Simulation summary

crystal; symmetry; method; remark; N(E) within ~0.2 eV of E_F [states/eV per atom]
MgWF6; Fm-3m; GGA-PBEsol; doubtful: the average over energy may be far from the value at the Fermi level itself, and can even change the other way; 1.789